At the DD-PBE0 on HSE06 geometries level, Mg on Si's site next to a vacancy of O in alpha-quartz SiO2 [P3221] (charge +1, spin 1/2, about C1 symmetry, nucleus: O with 1 Si at 1.57 Å and 1 Mg at 1.80 Å, 3.14 Å from the atom with the most spin) (remark: HSE06, which gave the structure, may spread the hole too far) shows an a_iso(¹⁷O) of -0.66 MHz, an anisotropic part b of the ¹⁷O hyperfine interaction (A∥ = a_iso + 2b) of -1.82 MHz, an e²qQ/h for ¹⁷O of -3.05 MHz and a Voronoi spin population of the atom of 0.009 electrons.
At the r2SCAN on HSE06 geometries level, a substitutional chromium impurity at the hafnium site (CrHf) in monoclinic HfO₂ (charge 0, spin 1, about C1 symmetry, nucleus: O with 1 Cr at 1.80 Å and 2 Hf at 2.14 to 2.18 Å, 1.8 Å from the atom with the most spin) (remark: in a test radical the isotropic part was over 25% off the all-electron value) shows an a_iso(¹⁷O) of 4.87 MHz and an anisotropic part b of the ¹⁷O hyperfine interaction (A∥ = a_iso + 2b) of -6.27 MHz.